Crystal; Space group; System; Method; E − E(P3m1 order, 25% unlike pairs) [meV atom⁻¹]
Ga₂PSb; P3m1, #156; P3m1 ordering, 38% unlike pairs; DFT-PBEsol; 1.963
gallium aluminum nitride GaAlN₂; P3m1, #156; P3m1 ordering, 12% unlike pairs; DFT (r2SCAN); -0.410